First-principles data

amorphous HfO2 with 6.7 OH per nm², reaction O-H* + Ru(EtCp)2 → O-Ru(EtCp)* + EtCpH (Ru(EtCp)2 = bis(ethylcyclopentadienyl)ruthenium) at a full inhibitor layer of aniline (bound by aniline + OH* → C6H6N* + H2O; 4.2 per nm²), less one molecule per cell,, 1.19 nm² cell
functional: ωB97M-V//r2SCAN+rVV10
remark: not checked against measurements; one patch of a glass that a learned potential made
E(adsorbed products) − E(separated reactants): 0.71 eV
overall energy change of reaction from isolated reactants to isolated products: 1.60 eV

SiCl4 adsorbed on Mo(321)
functional: optB88-vdW//rev-vdW-DF2
remark: the same calculation in rev-vdW-DF2 missed its lab check; some starts fell apart, so it may be short-lived
adsorption energy (negative values indicate binding): -0.86 eV
ΔE_form with HCl, SiH₄ and H₂ gases as the energy reference: -4.11 eV

amorphous In-Zn-O with In:Zn = 1:5, O atom (bonded to 1 In and 3 Zn at 1.94 to 2.21 Å), defect-free, quenched sample 1
functional: HSE06 on r2SCAN geometries
remark: such values missed their lab check; a learned potential made the glass
¹⁷O NMR quadrupolar coupling parameter C_Q: -2.32 MHz

hydroxylated α-Al₂O₃(0001) termination with 15.3 μ-OH/nm², C atom (in CH3O3S; bonded to 3 H and S) of the adsorbed product of the step OH* + MeSO3H → O3SMe* + H2O, coverage 0.73 per nm²
functional: r2SCAN on r2SCAN+rVV10 geometries
remark: the product may have lower forms
Q_Bader of C (ground state): -0.21 e
C Bader charge (core-hole state, incl. hole charge): -1.22 e
Bader electrons gained by the adsorbate upon core-hole creation (overestimates the charge transfer): 0.11

cyclo[CH(CH3)CH2CH2CH2CH2] adsorbed on Sc/Si-terminated ScSi(010) (axes c < a < b)
functional: rev-vdW-DF2
remark: this method missed its lab check on binding energies
Gibbs adsorption energy within the harmonic approximation at 200 °C and 10 Pa: 0.64 eV
Gibbs adsorption energy within the harmonic approximation at 300 °C and 10 Pa: 0.90 eV
Gibbs adsorption energy within the harmonic approximation at 400 °C and 10 Pa: 1.16 eV

amorphous-phase HfSiO₄, one Ne atom, at one cell's bottleneck, in a ring of 2 Hf, 3 Si and 5 O atoms, centred 2.26 Å from the nearest atom of the undisturbed glass, closest contact Ne to O 2.47 Å
functional: rev-vdW-DF2 on r2SCAN+rVV10 geometries
remark: not checked against measurements; a learned potential made the glass; the top is approximate, as no saddle converged
energy barrier for permeation from the gas phase to the highest saddle point on the most favourable path through the glass: 0.60 eV
diffusion activation energy E_D (maximum along the most favourable pathway through the glass, measured from the most stable site): 0.72 eV

a-InGaZnO (In:Ga:Zn = 4:2:3), Zn atom (bonded to 4 O; 3.99 Å from the defect) at interstitial H (charge -1; as a hydroxyl; nearest metals In at 2.6 Å, In at 2.8 Å, Zn at 2.8 Å, In at 2.9 Å and Zn at 3.0 Å)
functional: HSE06 on r2SCAN geometries
remark: such values missed their lab check; a learned potential made the glass; it may ionize in a larger cell; metals trap two of the electrons, and in HSE06 such forms are almost never as stable as charge +1
electric quadrupole interaction constant C_Q(⁶⁷Zn): -22.1 MHz

clean W(110) surface, tetrakis(dimethylamido)hafnium adsorbed on a full inhibitor layer of acetic acid (bound by AcOH → C2H3O2* + ½ H2; 7.4 per nm²), less one molecule per cell,, 1.48 nm² cell
functional: r2SCAN+rVV10
remark: not checked against measurements
E_ads of the molecule (negative = bound): -0.54 eV

reaction of HF₂⁻ with Ge(OSiH₃)₂(SiH₃)-SiH₃ in water, breaking the Ge–Si bond (cluster model of native-oxide-covered SiGe), 3 further explicit waters, etchant at 1 mol/L, associative path
functional: ωB97M-V/SMD//B3LYP-D4
remark: this method missed its lab check; rough, as its top isn't a saddle; ωB97M-V's barriers for Ge and SiGe are far above those from measured etch rates
ΔG‡ component at 25 °C from the electronic energy in vacuum: 18.7 kJ mol⁻¹
ΔΔG‡_solv (continuum model, 25 °C): 62.9 kJ mol⁻¹
ZPE contribution to ΔG‡ at 25 °C: 4.4 kJ mol⁻¹
thermal enthalpy component of the free energy barrier at 25 °C: 0.2 kJ mol⁻¹
entropic contribution (−TΔS‡) to the Gibbs free energy of activation at 25 °C: 55.7 kJ mol⁻¹

a-InGaZnO (In:Ga:Zn = 2:1:1), O vacancy (charge +1; the missing O was bonded to 3 In; nearest metals In at 1.8 Å, In at 2.1 Å, In at 2.3 Å, In at 3.1 Å and Ga at 3.3 Å)
functional: HSE06 on r2SCAN geometries
remark: not checked against measurements; a learned potential made the glass; it may ionize in a larger cell; this form is never the stable one in HSE06
rms width of the whole ESR spectrum from In, Ga and H hyperfine coupling: 366.8 mT
square root of the second central moment of the full EPR spectrum due to In, Ga and H hyperfine interactions without the nucleus contributing most: 85.3 mT
normalized participation ratio of the spin density (~170-atom cell): 0.051

interstitial N₂ in an amorphous In–Ga–Zn oxide with atomic ratio In:Ga:Zn = 3:1:1, at a site beside a void where it rests at charge 0 as an N2 molecule, with N bonded to no metal, and N bonded to no metal, Fermi level at the conduction band minimum, against N2 gas
functional: HISS
remark: a learned potential made the glass; not checked against measurements; without dispersion; one site in one model
E_form, charge state 0: 0.25 eV

Si(100)-2×1 saturated with one OH and one H per dimer (OH groups aligned on one side of the row), gain peak (mostly the symmetric C-H stretch of CH3 bonded to N) in the infrared difference spectrum (after less before, reacting groups only, field normal to the surface, 20 cm-1 line width) of the step O-H* + Hf(NEtMe)4 → O-Hf(NEtMe)3* + HNEtMe, 1.2 nm² cell
functional: r2SCAN+rVV10
remark: the product may have lower forms
ω_harm: 2942 cm-1

the gas-phase ion-pair formation e⁻ + RhMe(CO) → Rh(CO)⁺ + CH3⁻ + e⁻
functional: B2GP-PLYP-D3(BJ)//ωB97X-D3(BJ)
remark: not checked against measurements
thermodynamic energy threshold E_thr at 0 K: 10.37 eV

InGaZnO₄ with an amorphous structure, O atom (bonded to 2 In and 2 Ga; 2.80 Å from the defect) at an O vacancy (charge 0; the missing O was bonded to 3 In and 1 Ga; nearest metals In at 1.9 Å, In at 2.0 Å, In at 2.5 Å, Ga at 2.5 Å and Ga at 2.9 Å)
functional: DFT-r2SCAN
remark: not checked against measurements; a learned potential made the glass; with the core hole its sign may differ
O 1s XPS binding energy shift (initial-state approximation) referenced to the mean of all O sites in the defect-free film: -0.01 eV
initial-state contribution to the O 1s binding energy shift, referenced to the same atom with no defect present: -0.13 eV

HCN* dissociation to CH* + N* on the CoAl(110) surface exposing both Al and Co
functional: r2SCAN+rVV10//rev-vdW-DF2
remark: the same calculation in rev-vdW-DF2 missed its lab check; the slab's lower magnetic state isn't used
E_TS − E_IS, with the adsorbed reactant as initial state: 1.75 eV
transition-state level on the energy profile, with the gas-phase reactant as zero: -0.92 eV

La2TeI2 [R-3m], r2SCAN structure
functional: DFT-PBEsol
remark: without dispersion, so weakly bound layers or chains may lie too far apart
ballistic-limit conductance per cross-sectional area, current crossing the (0001) plane: 0.0149 ×10¹⁵ S/m²
ballistic-limit conductance per cross-sectional area, current crossing the (101̄0) plane: 0.267 ×10¹⁵ S/m²
ballistic-limit conductance per cross-sectional area, current crossing the (112̄0) plane: 0.265 ×10¹⁵ S/m²
ballistic-limit conductance per cross-sectional area, current crossing the (101̄1) plane: 0.265 ×10¹⁵ S/m²

amorphous SiO2 with 4.1 OH per nm², reaction O-H* + MoF6 → O-MoF5* + HF at a full inhibitor layer of acetic acid (bound by AcOH + OH* → C2H3O2* + H2O; 3.4 per nm²), less one molecule per cell,, 1.45 nm² cell, gas at 10 Pa
functional: transition-state theory on optB88-vdW//r2SCAN+rVV10
remark: not checked against measurements; one patch of a glass that a learned potential made; the slab has a lower form; with estimated vibrations
decadic logarithm of the rate coefficient in s⁻¹ for reaction out of the adsorbed state at 400 °C: 7.6

CO₂ on amorphous Si₃N₄ (4.3 NH₂ and 4.3 NH per nm²), coverage 0.86 per nm², reacted: CH2NO2 (with NH2 from the surface, on Si)
functional: r2SCAN+rVV10
remark: not checked against measurements; one small patch, and a learned potential made the glass; the surface is metastable, as it has a lower form; other products may be lower
energy of reactive adsorption from the gas phase, negative for exothermic adsorption: -0.78 eV

rutile TiO2 with 1 Zn for Ti and 2 F for O in 8 formula units, lowest arrangement found, stress-free, space group C2/m, the ideal rutile cell's axes a ≤ b
functional: PBEsol on r2SCAN+rVV10 geometries
remark: not checked against measurements
mean O Born charge Z* parallel to a: -2.77 e
bb component of the Born effective charge tensor averaged over O sites: -2.77 e
mean cc component of the Born effective charge tensor of O: -3.47 e
mean F Born charge Z* parallel to a: -1.76 e
bb component of the Born effective charge tensor averaged over F sites: -1.76 e
mean cc component of the Born effective charge tensor of F: -1.68 e

an intermediate of the gas-phase ligand exchange RhCl(PF3)2 + BH3 → RhH(PF3)2 + BH2Cl, singlet, with both the old and the new bonds
functional: PW6B95-D3(BJ)//ωB97X-D3(BJ)
remark: not checked against measurements
relative enthalpy ΔH at 298 K (isolated reactants taken as zero): -175.7 kJ mol⁻¹

4H-silicon carbide, cobalt substituting for silicon, on the 2b site with 4 C neighbours at a mean 1.89 Å
functional: DFT-HSE06
remark: this method missed its lab check on levels
ZPL energy for hole capture by the -2 charge state: 1.84 eV
d_FC (hole capture, initial charge state -2): 0.28 eV
avg. phonon energy (h⁺ capture at q = -2): 93 meV
lower bound on the Huang–Rhys factor S for hole capture in charge state -2: 3.0
classical barrier ΔE_b for non-radiative hole capture in the -2 charge state: 2.17 eV
emission peak energy for radiative hole capture in charge state -2: 1.56 eV

dissociation of RhF(OH)⁺ into RhF⁺ and OH in the gas phase
functional: ωB97M-V//ωB97X-D3(BJ)
remark: not checked against measurements
energy of dissociation at 0 K: 2.55 eV

2×1-reconstructed Si(001), otherwise H-terminated, reaction Ge2H6(g) → GeH3* + GeH3* (dissociative adsorption; GeH3 goes to the Ge atom and GeH3 to the Si atom) at neighbouring atoms of two dimers in one row (bare Si and bare Ge), 2.36 nm² cell
functional: r2SCAN+rVV10
r(Ge-Ge), bond formed, in the product geometry: 2.42 Å
d(Ge-Si) of the new bond, product: 2.38 Å

gas-phase reaction HfCp2(OMe)2 → HfCp2(OMe) + OMe
functional: a collision-limit estimate on ωB97M-V//PBE0-D3(BJ)
remark: not checked against measurements
common logarithm of an upper bound on the high-pressure-limit rate constant in s⁻¹ at 200 °C: -26.7
common logarithm of an upper bound on the high-pressure-limit rate constant in s⁻¹ at 300 °C: -18.7
common logarithm of an upper bound on the high-pressure-limit rate constant in s⁻¹ at 400 °C: -13.1

gas-phase reaction e + TaO(NH₂) → Ta(NH₂) + O⁺ + 2e
functional: PBE0-D3(BJ)//ωB97X-D3(BJ)
remark: not checked against measurements
thermodynamic energy threshold E_thr at 0 K: 21.73 eV

gas-phase reaction TiF₂(OH)⁻ → TiF₂⁻ + OH
functional: ωB97M-V//ωB97X-D3(BJ)
remark: not checked against measurements
energy of dissociation at 0 K: 4.76 eV

isolated neutral He–F diatomic system, lowest electronic state found, head-on collision, by centre-of-mass energy
functional: scalar-relativistic MP2
remark: not checked against measurements
r_min(E = 1000 eV): 0.1308 Å
r_min(E = 3000 eV): 0.0605 Å

reaction AlCpCl* → Al(Cp)* + Cl* on Al-terminated Al3Ti(110)
functional: rev-vdW-DF2
remark: this method missed its lab check
E_TS − E_IS, with the adsorbed reactant as initial state: 0.30 eV

one W atom filling a single Al vacancy 2.5 Å beneath the Al/Sc-terminated (111) facet of Al₃Sc
functional: RPBE on rescaled rev-vdW-DF2 geometries
remark: the same calculation in rev-vdW-DF2 missed its lab check on pure metals
formation energy of substitutional W on the Al site (referenced to the elemental solids): 1.35 eV
impurity segregation energy, E(this site) − E(same site type 4.9 Å deep): -0.07 eV

MgCu2 [Fd-3m]
functional: DFT-PBEsol
remark: not checked against measurements
ρλ at constant λ: 8.09 ×10⁻¹⁶ Ω m²

gaseous CH3CH2CH2CH2PO2OH
functional: ωB97M-V//ωB97X-D3(BJ)
remark: not checked against measurements
first adiabatic ionization energy (cation relaxes to a rearranged structure): 7.35 eV

coherent epitaxial Ti film on Ag(110)
functional: RPBE
remark: the same calculation in r2SCAN+rVV10 missed its lab check on wetting
ΔE per atom for adding monolayer 1 from unstrained bulk metal (< 0 for wetting): 1.17 eV
formation energy per atom of monolayer 2 relative to the unstrained bulk metal: 0.12 eV
formation energy per atom of monolayer 3 relative to the unstrained bulk metal: -0.31 eV
γ(1 ML/substrate) − γ(bare substrate), with μ_metal = E_bulk: 1.50 J/m^2
first-layer binding energy per atom with respect to isolated gas-phase atoms (positive if bound): 3.64 eV
energy per atom to bury the first monolayer beneath the top substrate layer: -0.60 eV